DFT results

Task: estimate the LDA result for the hexagonal trisodium bismuthide(10-10) surface [#194] (4.7 Å thin film).
Answer: VBM depth below vacuum 2.94 eV

Task: estimate the PBE result for the (001) surface of α-cristobalite SiO2 [P41212] (10.6 Å film).
Answer: VBM depth below vacuum 8.15 eV
As measured, SiO2 (amorphous) has an ionisation energy of 9.4 eV.

Q: What does PBE give for the (100) surface of Al3B2P5 [Imm2] (7.2 Å film)?
A: The VBM depth below vacuum is 5.49 eV.

Q: What does rVV10 give for a sheet of Sn2GeZnO4 [Pm] (1 layer) (remark: doubtful)?
A: The VBM depth below vacuum is 5.03 eV.

Q: What does PBE give for the Al2NP(11-20) surface [#156] (7.0 Å thin film)?
A: The VBM depth below vacuum is 5.32 eV.

Q: What does PBE give for the ordered Ga0.75Al0.25As(010) surface [#8] (9.9 Å thin film)?
A: The VBM depth below vacuum is 5.12 eV.

Q: What does PBE give for a 2D slab of MoW3Se6Te2 (remark: doubtful)?
A: The VBM depth below vacuum is 4.84 eV.

Q: What does PBE give for the RbBSe3(010) surface [#14] (18.4 Å thin film)?
A: The VBM depth below vacuum is 3.75 eV.